Computed values

| Crystal | Symmetry | Case | Functional | Remark | Formation energy E_f [eV] |
|---|---|---|---|---|---|
| Rb2PdF2Cl2 | Pmm2 | neutral Cl interstitial, 28-atom cell, from the pure elements | optPBE-vdW | doubtful: it includes the strain energy of another functional's geometry | 0.36 |
| Ti3CoAl8 | P2/m | neutral Al vacancy (site 4 of 5), 24-atom cell, from the pure elements | r2SCAN+rVV10 | - | 2.74 |
| ZrRhPdAu | Pmmm | neutral Au vacancy, 32-atom cell, from the pure elements | DFT-PBEsol | - | 1.95 |
| SrAg2InGa | Imm2, #44 | neutral missing strontium atom, 25-atom cell, from the pure elements | WC | doubtful: it includes the strain energy of another functional's geometry | 3.60 |
| ordered Hf0.25Zr0.75Sb0.5As0.5 | P3m1, #156 | neutral hafnium-on-antimony antisite (next to 3 Hf and 3 Zr), 32-atom cell, from the pure elements | DFT-PBEsol | - | 4.68 |
| InGa2AlAs4 | Pmm2 | neutral As vacancy (next to 2 Al and 2 In), 32-atom cell, from the pure elements | r2SCAN+D3(BJ)-ATM | - | 3.20 |
| TiNbGaC | P63mc, #186 | neutral titanium-on-niobium antisite, 32-atom cell, from the pure elements | vdW-DF2 | doubtful: it includes the strain energy of another functional's geometry | -0.53 |
| Pd5Ag4 | I4/mmm | neutral Ag-on-Pd antisite (next to 6 Ag and 6 Pd), 27-atom cell, Ag-rich | DFT-HSE06 | doubtful: it includes the strain energy of another functional's geometry | -0.21 |